First-principles data

Within optPBE-vdW, a neutral Ga antisite on the Sn site (GaSn) in trigonal Y3NiGa3Sn2 (P31m) (27-atom host supercell) is found to have an average DOS within approximately ±0.4 eV of the Fermi level of 0.468 states/eV per atom.

Au substituting for Rh (10-fold site) in YRh4Ga6 (P-6m2) (1 in 12) was studied in DFT-HSE06, where its average DOS within approximately ±0.4 eV of the Fermi level equals 0.303 states/eV per atom.

Within vdW-DF2, trigonal VMo2O8 (P-3m1) is found to have an average DOS within approximately ±0.4 eV of the Fermi level of 0.277 states/eV per atom, a spin polarization near EF of 84.14 % and a largest single-site spin moment (m_max) of 0.848 μB.

tetragonal MgZr9In2 (P4/mmm) was studied in HSEsol, where its average DOS within approximately ±0.4 eV of the Fermi level equals 0.748 states/eV per atom.

Within DFT-PBEsol, substitutional Ge on the Sn site (GeSn) in tetragonal AgGaSn2 (P4/mmm) (25% Ge doping) is found to have an average DOS within approximately ±0.4 eV of the Fermi level of 0.355 states/eV per atom.

Within DFT-r2SCAN, substitutional Si on the In site (SiIn) in orthorhombic InGa3N2As2 (Cmm2) (1 out of 4) is found to have an average DOS within approximately ±0.4 eV of the Fermi level of 0.082 states/eV per atom.

Within DFT-r2SCAN, A15 V3Al is found to have an average DOS within approximately ±0.4 eV of the Fermi level of 1.196 states/eV per atom, a spin polarization near EF of -14.32 % and a largest single-site spin moment (m_max) of 0.470 μB.

Within TASK, a neutral Ga vacancy (12-fold site) in BaNi4Ga6 (P-6m2) (33-atom cell) is found to have an average DOS within approximately ±0.4 eV of the Fermi level of 0.429 states/eV per atom.

Within OFR2, monoclinic HfSnPt2Se8 (C2/m) is found to have an average DOS within approximately ±0.4 eV of the Fermi level of 0.214 states/eV per atom.

Within DFT-r2SCAN, the neutral In vacancy (VIn) in tetragonal Nb2In (I4/mmm) (27-atom host supercell) is found to have an average DOS within approximately ±0.4 eV of the Fermi level of 0.804 states/eV per atom.

In experiments on Mn0.50Zn0.50 (alloy, β1, CsCl type, Pm-3m), the ordered moment is 3.4 μB (for Mn, canted, total Mn moment, neutron diffraction). Within DFT-r2SCAN, tetragonal MnZn (P4/mmm) is found to have an average DOS within approximately ±0.4 eV of the Fermi level of 0.503 states/eV per atom, a spin polarization near EF of -36.30 % and a largest single-site spin moment (m_max) of 3.876 μB.

Within revTPSS, monoclinic Ag2Pt2AlGa (Pm) is found to have an average DOS within approximately ±0.4 eV of the Fermi level of 0.256 states/eV per atom.

A neutral Os-on-Si antisite in YOs2Si2 (I4/mmm) (25-atom cell) was studied in HSEsol, where its average DOS within approximately ±0.4 eV of the Fermi level equals 0.411 states/eV per atom.

Within DFT-PBEsol, substitutional In on the Ge site (InGe) (site 2 of 3) in rhombohedral SnGe3Si10 (R3m) (1 out of 9) is found to have an average DOS within approximately ±0.4 eV of the Fermi level of 0.091 states/eV per atom.

Within optPBE-vdW, a neutral C-on-N antisite in Zr4CuC2N (R-3m) (32-atom cell) is found to have an average DOS within approximately ±0.4 eV of the Fermi level of 0.488 states/eV per atom.

Within DFT-r2SCAN, the neutral C vacancy (VC) (next to 6 Hf) in monoclinic Hf3TiC2N2 (C2/m) (48-atom host supercell) is found to have an average DOS within approximately ±0.4 eV of the Fermi level of 0.257 states/eV per atom.